Crystal, Method, Remark, DH_298 (bond dissociation enthalpy) [kJ/mol]
the gas-phase reaction B(NEt2)3 → B(NEt2)2 + NEt2, ωB97M(2)//PBE0-D3(BJ), not checked against measurements, 455.7
the gas-phase reaction GaMe2(OMe) → GaMe(OMe) + Me, ωB97M(2)//PBE0-D3(BJ), not checked against measurements, 318.0
gas-phase reaction MoF4 → MoF3 + F, CCSD(T)//PBE0-D3(BJ), -, 426.5
the gas-phase reaction SiH3I → SiH3 + I, ωB97M(2)//PBE0-D3(BJ), -, 308.7